{"formula": "CdPbSSe", "sg": "R3m", "xc": "PET-OMat-S+D3(BJ) (machine-learned potential)", "lowest ω_opt(Γ) (< 0 if imaginary) [1/cm]": 14.29}
{"formula": "rhombohedral AgCuO6Ta2", "sg": "R32", "case": "uniaxially strained by +1% along [0001]", "xc": "HSE06", "theoretical bandgap energy [eV]": 2.08}